Computed values

glassy InGaZnO4, In atom (bonded to 6 O; 2.88 Å from the defect) at interstitial H (charge +1; as a hydroxyl; nearest metals In at 2.4 Å, In at 2.7 Å, Zn at 2.8 Å, Ga at 2.8 Å and In at 2.9 Å) | LAK on r2SCAN geometries (remark: such values missed their lab check, which had only other elements; a learned potential made the glass; the sign means little, as η is near 1) | ¹¹⁵In nuclear quadrupole coupling constant (C_Q) -201 MHz